First-principles data

Compound	Case	Theory	Remark	Harmonic wavenumber [cm-1]
(101) surface of α-cristobalite SiO₂ with 4.9 Q³ silanols/nm²	band of the Si-O stretch of OH bonded to Si (mixed with the bend of OH bonded to Si; motion of the slab's own bonds; the lower in wavenumber of 2 such; one mode per cell) at the reacting site after the step O-SiMe3* + SiH2Cl2 → O-SiH2Cl* + SiMe3Cl (earlier: SiMe3(NMe2) binds at O-H and loses NMe2 as HNMe2), supercell cross-section 1.6 nm²	r2SCAN+rVV10	such values missed their lab check in r2SCAN+rVV10; the product may have lower forms	895